DFT results

Within DFT-HSE06, molybdenum silicide (MoSi2) (space group P6222, #180) (on the lattice of CrSi2) is found to have a calculated VBM–CBM gap of 0.46 eV.
Cs2LaBiS4 (space group P2/m) was studied in DFT-r2SCAN, where its calculated VBM–CBM gap equals 2.21 eV.
Hg5Cu (space group P4/mmm) was studied in rVV10, where its calculated VBM–CBM gap equals 0.00 eV.
beryllium cadmium sulfide (BeCd3S4) (space group I-42m, #121) was studied in GW (G₀W₀@r2SCAN), where its calculated VBM–CBM gap equals 2.91 eV.
Within HSE06+D3, ZrSeHI (space group Cm, #8) is found to have a calculated VBM–CBM gap of 2.30 eV.
Within DFT-HSE06, β-Mg2Si (+3% biaxial strain in the (110) plane, other dimensions held) is found to have a calculated VBM–CBM gap of 0.46 eV. When unstrained Mg2Si (antifluorite, Fm-3m) is measured, the band gap is 0.78 eV (indirect, extrapolated to 0 K, electrical measurements).
CdZn2In2O6 (space group R3m) was studied in DFT-HSE06, where its calculated VBM–CBM gap equals 2.07 eV.
Within DFT-HSE06, ordered Si0.5Sn0.125Ge0.375 (space group P1, #1) is found to have a calculated VBM–CBM gap of 0.98 eV.
AcHgO6I (space group P312, #149) (+1.5% biaxial strain in the (0001) plane) was studied in AM05, where its calculated VBM–CBM gap equals 1.46 eV.
intermetallic Ti5Ag3 (space group P-4m2, #115) was studied in HISS, where its calculated VBM–CBM gap equals 0.00 eV.
intermetallic Ru2IrNi2Al5 (space group P4mm, #99) (-1.5% uniaxial strain along [100]) was studied in DFT-HSE06, where its calculated VBM–CBM gap equals 0.00 eV.
Within r2SCAN+rVV10, intermetallic Mo2CrMn3 (space group R-3m, #166) is found to have a calculated VBM–CBM gap of 0.00 eV.
LaTaO4 (space group Cmc21) was studied in HISS, where its calculated VBM–CBM gap equals 5.73 eV.
intermetallic CoPd7 (space group Fm-3m, #225) was studied in BLYP, where its calculated VBM–CBM gap equals 0.00 eV.
Within PBEsol+DMFT, Ta4V3 (space group P6/mmm) is found to have a calculated VBM–CBM gap of 0.00 eV.
scandium yttrium oxide (ScYO2) (space group R-3m, #166) was studied in HISS, where its calculated VBM–CBM gap equals 0.00 eV.